Calculated properties

Al2Hf4CN (#164); r²SCAN; hafnium 5d occupation number per atom: 2.9; barycentre of the filled part of the Hf 5d band referenced to the Fermi energy: -2.79 eV; aluminum 3p occupation number per atom: 2.2; barycentre of the filled part of the Al 3p band referenced to the Fermi energy: -2.53 eV; carbon 2p occupation number per atom: 3.3; barycentre of the filled part of the C 2p band referenced to the Fermi energy: -3.42 eV
Mn2Co2Pd2GaAl (P-4m2); r²SCAN; reflectivity (450 nm): 41 %; reflectivity (550 nm): 53 %; reflectivity (633 nm): 51 %; reflectivity (650 nm): 49 %
NaCs2AsCl6 (#225); r2SCAN+rVV10; electron band mass: 0.59 m_0
C9H10ClNO2 (#2); r2SCAN+rVV10; mean Bader charge on carbon atoms: 0.17 e; mean Bader charge on hydrogen atoms: 0.30 e; mean Bader charge on oxygen atoms: -1.24 e; mean Bader charge on nitrogen atoms: -1.35 e; mean Bader charge on chlorine atoms: -0.76 e
Ba2PtAuAs2 (P-6m2); r2SCAN+rVV10; bulk modulus K: 69 GPa
GaCo2Ge (#123); r²SCAN; small-sphere absorption in water over the 400–700 nm range: 18 μm²/μm³; small-sphere absorption in water over the 700–1350 nm range: 8.6 μm²/μm³
GaAu2Ge (#160); r²SCAN; Re(ε) at 633 nm: -31; imaginary part of the relative permittivity at 633 nm: 20
InPd2Ba (#59); r²SCAN; enthalpy of formation: -0.7 eV/atom
C6H5OF (P21); r2SCAN+rVV10; electron band mass: 2.90 m_0
CaLaPt8Ga2 (P6/mmm); r²SCAN; gallium 4s occupation number per atom: 1.2; barycentre of the filled part of the Ga 4s band referenced to the Fermi energy: -7.51 eV; gallium 4p occupation number per atom: 2.3; barycentre of the filled part of the Ga 4p band referenced to the Fermi energy: -4.28 eV
Sn3Ti5S (#193); r²SCAN; ω_p: 2.30 eV; RMS Fermi velocity: 2.36 ×10⁵ m/s; ρ_0 × λ: 23.9 ×10⁻¹⁶ Ω m²; ħω_p,min: 1.95 eV; maximum plasma energy ħω_p: 2.88 eV; ρ_0λ along the best axis: 16.2 ×10⁻¹⁶ Ω m²
Hf2PtZn (P4/mmm); r²SCAN; spectral width of the indefinite-permittivity range: 0.00 eV; ⟨ε_2^inter⟩ (800–2500 nm): 31